Simulation summary

At the hybrid DFT (HSE06) level, ErZrRuIr in F-43m shows an E_f of -0.90 eV per atom.